Ir2Ga (#10), Rh incorporated on the Ir sublattice (next to 6 Ga and 7 Ir), substitution level 1/16 by DFT (PBEsol) => density of states within about 0.4 eV of the Fermi level 0.572 states/eV per atom
Hf3Si2 (#127), (101) facet, film thickness 4.8 Å by rev-vdW-DF2 => work function 3.98 eV
TiPdAu2 (#59) by DFT (r2SCAN) => density of states within about 0.2 eV of the Fermi level 0.601 states/eV per atom
Ba2AuCu (#160), (11-20) facet, film thickness 4.5 Å by hybrid DFT (HSE06) => density of states within about 0.2 eV of the Fermi level 0.404 states/eV per atom